formula	system	theory	cyclic working capacity [mmol/g]
SiO₂ in the laumontite (LAU) framework at 3 bar and 385 K	20% Xe/Kr feed, P_des = 0.02 bar	the DFT code (rVV10)	1.16